InP–Hg₀.₅Mg₀.₅S₀.₈₇₅Se₀.₁₂₅ heterointerface, (110) orientation, at the in-plane lattice constant of InP / HSE06 + spin-orbit coupling / valence-band edge of InP above that of Hg₀.₅Mg₀.₅S₀.₈₇₅Se₀.₁₂₅: 0.671 eV / calculated energy gap of InP: 1.384 eV / calculated energy gap of Hg₀.₅Mg₀.₅S₀.₈₇₅Se₀.₁₂₅: 1.852 eV
Si₀.₇Sr₀.₃O₁.₇–4H-SiC interface / r2SCAN (remark: a learned potential made the glass) / insulator mass density ρ: 2.895 g/cm3 / insulator's high-frequency relative permittivity ε∞: 2.362
VN(100) [Fm-3m]/TiAl(110) [P4/mmm] / r²SCAN+rVV10 / W_sep: 3.09 J/m2 / shortest film–substrate distance: 2.01 Å / work function of VN minus that of TiAl: -0.35 eV
Si(100) [Fd-3m]/Bi₂GeO₅(100) [Cmc2₁] / r²SCAN+rVV10 / W_sep: 2.68 J/m2 / shortest film–substrate distance: 1.65 Å / interface dipole potential: -0.67 eV
MgGeP₂(001) [I-42d] with a CuBr(100) [F-43m] overlayer / r²SCAN+rVV10 (remark: this method missed its lab check) / valence-band edge of CuBr above that of MgGeP₂: 1.32 eV / conduction-band edge of CuBr above that of MgGeP₂: 0.51 eV
Sr₂In₂O₅(100) [Ima2] with a BiInO₃(110) [Pna2₁] overlayer / r²SCAN+rVV10 with HSE06 band edges / valence-band edge of BiInO₃ above that of Sr₂In₂O₅: -0.56 eV
crystalline Au₃W/ZrO₂ interface, with 2 interfacial O atoms per nm² / r2SCAN (remark: a learned potential made the glass) / Φm of the separated electrode: 5.525 eV / unrelaxed Wad: 2.298 J/m2
crystalline HfW/HfO₂ interface / r²SCAN with HSE06 band edges (remark: a learned potential made the glass; doubtful) / hole Schottky barrier: 4.23 eV
In₀.₆₈₇₅Al₀.₃₁₂₅As₀.₅₆₂₅Sb₀.₄₃₇₅–AlSb heterointerface, (001) orientation, at the in-plane lattice constant of InAs / HSE06 + spin-orbit coupling / conduction-band edge of AlSb above that of In₀.₆₈₇₅Al₀.₃₁₂₅As₀.₅₆₂₅Sb₀.₄₃₇₅: 0.752 eV / valence-band edge of In₀.₆₈₇₅Al₀.₃₁₂₅As₀.₅₆₂₅Sb₀.₄₃₇₅ above that of AlSb: 0.024 eV / calculated energy gap of In₀.₆₈₇₅Al₀.₃₁₂₅As₀.₅₆₂₅Sb₀.₄₃₇₅: 0.643 eV / calculated energy gap of AlSb: 1.419 eV
amorphous SiO₂/largely crystalline HfO₂ with a mixed oxide layer of 75% Rb and 25% Ga / r2SCAN (remark: a learned potential made the glass) / ΔVt: -1.394 V / additional thickness: 2.708 Å / energy per cation with respect to the bulk crystalline oxide: -1.465 eV
Au(111)/diamond-type C(111) stack / r²SCAN+rVV10 (remark: this method failed its lab check) / W_sep: 0.65 J/m2 / effective work of adhesion min(W_sep, 2γ_metal): 0.65 J/m2 / θc: 118 deg [experiment: Au on C (diamond): work of adhesion = 0.12 J/m² (liquid metal, contact angle)]
film of TiAl₂ on ZnO(10-10) / r2SCAN / interface energy E_int: -0.53 J/m2
La(111) on Ta2C(01−11) (anti-CdI2 structure) / r²SCAN+rVV10 / W_sep: 2.71 J/m2 / effective work of adhesion min(W_sep, 2γ_metal): 1.70 J/m2 / θc: 0 deg / equilibrium interface separation deq: 2.57 Å
film of TiSi on Si(110), with Hf segregated at the interface / r2SCAN / interface energy E_int: 1.00 J/m2
Fm-3m NaI(110) on R-3c LaAlO3(10-14) / r²SCAN+rVV10 with HSE06 band edges / valence-band edge of NaI above that of LaAlO₃: 1.03 eV / conduction-band edge of NaI above that of LaAlO₃: 0.25 eV
I-42d CdSnAs2(110) on F-43m ZnTe(110) / r²SCAN+rVV10 with dielectric-dependent hybrid r²SCAN band edges (remark: not checked against measurements) / valence-band edge of CdSnAs₂ above that of ZnTe: 0.31 eV / conduction-band edge of CdSnAs₂ above that of ZnTe: -1.81 eV